RPBE predicts that an isolated zirconium adatom on Ru(0001) at full hydrogen coverage of the fcc hollows (remark: the same calculation in r2SCAN+rVV10 missed its lab check on metal adatoms) has an energy change on adsorbing an isolated atom on the surface (negative if bound) of -5.515 eV.